At the r²SCAN+rVV10 level, CsLi2TaS4 in I-42m shows a formation energy of -1.37 eV per atom.